Calculated properties

| Compound | Case | Theory | Remark | Infrared band strength per cell for out-of-plane polarisation [km/mol] |
|---|---|---|---|---|
| α-cristobalite SiO$_{2}$(101) with a single-silanol density of 4.9 nm⁻² | band of the O-H stretch of weakly hydrogen-bonded OH bonded to Si (the lower in wavenumber of 2 such; 3 modes per cell) at the reacting site before the step O-H* + Si(nPr)(OMe)3 → O-Si(nPr)(OMe)2* + MeOH, slab model with a cell area of 1.6 nm² | r2SCAN+rVV10 | not checked against measurements | 54 |